First-principles data

compound & case & theory & remark & surface deformation energy [eV] & E$_{def}$(adsorbate) [eV] & interaction energy of adsorbate and substrate frozen in their adsorbed geometries [eV] & non-local dispersion part of the adsorption energy [eV] & adsorption-induced change in zero-point energy [eV] & highest harmonic wavenumber of the adsorbate [cm^-1] \\
\hline
clean amorphous InGaZnO$_4$ with adsorbed OH & undissociated, 0.86 molecules/nm² & r2SCAN+rVV10 & the gap nearly closes, so it's sensitive to the cell and method; one small patch, and a learned potential made the glass & 1.61 & 0.01 & -3.56 & -0.08 & 0.14 & 3849 \\